{"formula": "I1 Mg1 N1 Zn1", "sg": "No. 62", "xc": "r2SCAN meta-GGA", "Zn NQCC (absolute value) [MHz]": 66.0, "highest pure quadrupole resonance frequency of zinc [MHz]": 19.8, "nitrogen electric field gradient (Vzz) [×10²¹ V/m²]": -2.43, "electric field gradient asymmetry η at the nitrogen nucleus": 0.90, "N NQCC (absolute value) [MHz]": 1.20, "highest pure quadrupole resonance frequency of nitrogen [MHz]": 1.17}
{"formula": "Cu1 In1 S4 Si1", "sg": "No. 82", "xc": "r2SCAN meta-GGA", "In NQCC (absolute value) [MHz]": 40.3, "highest pure quadrupole resonance frequency of indium [MHz]": 6.72, "silicon electric field gradient (Vzz) [×10²¹ V/m²]": 0.50, "electric field gradient asymmetry η at the silicon nucleus": 0.00, "sulfur electric field gradient (Vzz) [×10²¹ V/m²]": -11.3, "electric field gradient asymmetry η at the sulfur nucleus": 0.63}
{"formula": "F1 H3 Mg1 Rb2", "sg": "No. 71", "xc": "r2SCAN meta-GGA", "Mg NQCC (absolute value) [MHz]": 5.58, "highest pure quadrupole resonance frequency of magnesium [MHz]": 1.67, "fluorine electric field gradient (Vzz) [×10²¹ V/m²]": 4.73, "electric field gradient asymmetry η at the fluorine nucleus": 0.14}
{"formula": "Ti2Ni2Rh", "sg": "P4/mbm", "xc": "r2SCAN meta-GGA", "Ni NQCC (absolute value) [MHz]": 28.3, "highest pure quadrupole resonance frequency of nickel [MHz]": 14.6, "rhodium electric field gradient (Vzz) [×10²¹ V/m²]": 5.36, "electric field gradient asymmetry η at the rhodium nucleus": 0.00}
{"formula": "Be2CoF6", "sg": "C2/c", "xc": "r2SCAN+U", "Co NQCC (absolute value) [MHz]": 88.5, "highest pure quadrupole resonance frequency of cobalt [MHz]": 18.3}
{"formula": "Be1 Br4 Li2", "sg": "No. 121", "xc": "r2SCAN+rVV10", "Be NQCC (absolute value) [MHz]": 0.030, "highest pure quadrupole resonance frequency of beryllium [MHz]": 0.015, "bromine electric field gradient (Vzz) [×10²¹ V/m²]": 18.1, "electric field gradient asymmetry η at the bromine nucleus": 0.49, "Br NQCC (absolute value) [MHz]": 135, "highest pure quadrupole resonance frequency of bromine [MHz]": 70.4}
{"formula": "Ac1 As2 K1 Li2", "sg": "No. 164", "xc": "r2SCAN+rVV10", "As NQCC (absolute value) [MHz]": 19.8, "highest pure quadrupole resonance frequency of arsenic [MHz]": 9.90}
{"formula": "Be1 K1 O9 P3", "sg": "No. 19", "xc": "r2SCAN meta-GGA", "Be NQCC (absolute value) [MHz]": 0.152, "highest pure quadrupole resonance frequency of beryllium [MHz]": 0.085}
{"formula": "As1 Ca2 F13 H4", "sg": "No. 95", "xc": "r2SCAN meta-GGA", "As NQCC (absolute value) [MHz]": 10.9, "highest pure quadrupole resonance frequency of arsenic [MHz]": 5.91}
{"formula": "MgTi2Ta", "sg": "P4/mmm", "xc": "r2SCAN meta-GGA", "Ti NQCC (absolute value) [MHz]": 11.7, "highest pure quadrupole resonance frequency of titanium [MHz]": 2.50, "tantalum electric field gradient (Vzz) [×10²¹ V/m²]": 21.4, "electric field gradient asymmetry η at the tantalum nucleus": 0.00, "Ta NQCC (absolute value) [MHz]": 1644, "highest pure quadrupole resonance frequency of tantalum [MHz]": 352}
{"formula": "H6 K1 Mn1 Rb2", "sg": "No. 225", "xc": "r2SCAN meta-GGA", "K NQCC (absolute value) [MHz]": 0.357, "highest pure quadrupole resonance frequency of potassium [MHz]": 0.178, "manganese electric field gradient (Vzz) [×10²¹ V/m²]": 13.8, "electric field gradient asymmetry η at the manganese nucleus": 0.00, "Mn NQCC (absolute value) [MHz]": 110, "highest pure quadrupole resonance frequency of manganese [MHz]": 33.1}
{"formula": "Cl6 Cs2 Na1 Pu1", "sg": "No. 87", "xc": "r2SCAN+U", "Na NQCC (absolute value) [MHz]": 0.013, "highest pure quadrupole resonance frequency of sodium [MHz]": 0.007}
{"formula": "I2 Mo1 O1", "sg": "No. 12", "xc": "r2SCAN+U+rVV10", "O NQCC (absolute value) [MHz]": 0.757, "highest pure quadrupole resonance frequency of oxygen [MHz]": 0.219}
{"formula": "RbTlSrCl6", "sg": "P-31c", "xc": "r2SCAN+rVV10", "Cl NQCC (absolute value) [MHz]": 24.8, "highest pure quadrupole resonance frequency of chlorine [MHz]": 12.6}
{"formula": "Sr2Ru2BP2", "sg": "C2/m", "xc": "r2SCAN meta-GGA", "Ru NQCC (absolute value) [MHz]": 46.4, "highest pure quadrupole resonance frequency of ruthenium [MHz]": 13.9, "boron electric field gradient (Vzz) [×10²¹ V/m²]": -2.08, "electric field gradient asymmetry η at the boron nucleus": 0.23, "B NQCC (absolute value) [MHz]": 2.04, "highest pure quadrupole resonance frequency of boron [MHz]": 1.03}
{"formula": "B1 Ba1 Ru2 Sn2", "sg": "No. 123", "xc": "r2SCAN meta-GGA", "Ru NQCC (absolute value) [MHz]": 44.1, "highest pure quadrupole resonance frequency of ruthenium [MHz]": 11.9, "tin electric field gradient (Vzz) [×10²¹ V/m²]": 3.78, "electric field gradient asymmetry η at the tin nucleus": 0.00, "boron electric field gradient (Vzz) [×10²¹ V/m²]": 2.02, "electric field gradient asymmetry η at the boron nucleus": 0.00}
{"formula": "As2 Mn1", "sg": "No. 58", "xc": "r2SCAN meta-GGA", "As NQCC (absolute value) [MHz]": 92.7, "highest pure quadrupole resonance frequency of arsenic [MHz]": 49.2}
{"formula": "CaMg30ZnO32", "sg": "P4/mmm", "xc": "r2SCAN meta-GGA", "Zn NQCC (absolute value) [MHz]": 2.78, "highest pure quadrupole resonance frequency of zinc [MHz]": 0.835}
{"formula": "Eu1 Na1 P2 Pt2", "sg": "No. 194", "xc": "r2SCAN meta-GGA", "Eu NQCC (absolute value) [MHz]": 54.3, "highest pure quadrupole resonance frequency of europium [MHz]": 16.3}
{"formula": "Ba4 Br1 Ga1 I2", "sg": "No. 10", "xc": "r2SCAN+rVV10", "Br NQCC (absolute value) [MHz]": 26.6, "highest pure quadrupole resonance frequency of bromine [MHz]": 14.0}
{"formula": "Ba1 Ge1 I8 Sr2", "sg": "No. 10", "xc": "r2SCAN+rVV10", "Sr NQCC (absolute value) [MHz]": 6.62, "highest pure quadrupole resonance frequency of strontium [MHz]": 1.05, "germanium electric field gradient (Vzz) [×10²¹ V/m²]": 2.06, "electric field gradient asymmetry η at the germanium nucleus": 0.20, "Ge NQCC (absolute value) [MHz]": 9.77, "highest pure quadrupole resonance frequency of germanium [MHz]": 1.62}
{"formula": "Ba1 Co1 N3", "sg": "No. 63", "xc": "r2SCAN meta-GGA", "Co NQCC (absolute value) [MHz]": 20.8, "highest pure quadrupole resonance frequency of cobalt [MHz]": 4.45}
{"formula": "In2 Mg2 S1 Se4", "sg": "No. 164", "xc": "r2SCAN+rVV10", "In NQCC (absolute value) [MHz]": 196, "highest pure quadrupole resonance frequency of indium [MHz]": 32.6, "sulfur electric field gradient (Vzz) [×10²¹ V/m²]": -3.75, "electric field gradient asymmetry η at the sulfur nucleus": 0.00, "S NQCC (absolute value) [MHz]": 6.29, "highest pure quadrupole resonance frequency of sulfur [MHz]": 3.15}
{"formula": "BaLaCuTeSeS", "sg": "Pnma", "xc": "r2SCAN+rVV10", "S NQCC (absolute value) [MHz]": 10.7, "highest pure quadrupole resonance frequency of sulfur [MHz]": 5.38}